Calculated properties

Formula; Space group; Method; Remark; Result; expt.
RhCsKRbH6; P3m1; DFT-LDA; doubtful: it includes the strain energy of another functional's geometry; formation energy -0.41 eV/atom; -
Ga7InSb8; F-43m; r2SCAN meta-GGA; -; "mean lattice thermal conductivity at 300 K 21.09 W/(m K); mean lattice thermal conductivity at 300 K with a single isotope of each element 21.38 W/(m K)"; Ga0.875In0.125Sb (alloy, F-43m): thermal conductivity = 0.08 W/(cm K), or 8 W/(m K) (polycrystal, 300 K)